formula  system  method  remark  result
O-site vacancy in 1:5 In:Ga amorphous oxide (cation atomic ratio)  30 sampled electron trap sites, E$_{F}$ at the CBM  HSE06 (relaxed in HSE06)  a learned potential made the glass; not checked against measurements  site fraction with stable q = 0 60 %; site fraction with stable q = +2 40 %
amorphous form of InGaZnO$_{4}$  In atom (neighbours O at 2.08, 2.10, 2.13, 2.14 and 2.25 Å; nearest metal In at 3.24 Å; 2.37 Å from the defect) at an O vacancy (charge +1; the missing O was bonded to 1 In, 2 Ga and 1 Zn; nearest metals Ga at 2.0 Å, In at 2.4 Å, Ga at 2.5 Å, Ga at 2.8 Å and Zn at 2.9 Å)  r²SCAN  not checked against measurements; a learned potential made the glass; it may ionize in a larger cell; this method's Ga and In couplings were 30 to 70% too small in two measured radicals; the isotropic part lacks core polarization; this form is never the stable one in HSE06  A$_{iso}$(¹¹⁵In) 101 MHz; principal ¹¹⁵In hyperfine coupling constant of least magnitude 92.0 MHz; middle eigenvalue of the In-115 hyperfine matrix (ordered by magnitude) 93.0 MHz; principal value of A(¹¹⁵In) with the largest magnitude 117 MHz
bare ruthenium(0001)  reaction Ru(chd)(CO)3 → C9H7O3Ru* + H* (by C-H scission; Ru(chd)(CO)3 = tricarbonyl(1,3-cyclohexadiene)ruthenium), 1.01 nm² surface unit cell  rev-vdW-DF2//r2SCAN+rVV10  not checked against measurements  reaction energy from the separated reactants to the adsorbed products -3.01 eV
amorphous mixed oxide of indium, gallium and zinc in the atomic proportions 1:3:6  O atom (bonded to 1 Ga and 3 Zn; 2.76 Å from the defect) at an O vacancy (charge 0; the missing O was bonded to 2 Ga and 1 Zn; nearest metals Ga at 1.3 Å, Ga at 1.7 Å, Zn at 2.3 Å, Ga at 3.1 Å and Zn at 3.1 Å)  LAK on r2SCAN geometries  such values missed their lab check; a learned potential made the glass  ¹⁷O quadrupole coupling constant (C_Q) 1.99 MHz